Calculated properties

Crystal & Space group & System & Theory & E(ε) − E(0) [meV/atom] & Uniaxial tensile stress (negative in compression) [GPa] \\
\hline
Cs2GeCl5Br & I4mm & +1.5% uniaxial strain along [001] & r2SCAN & 0.163 & 0.179 \\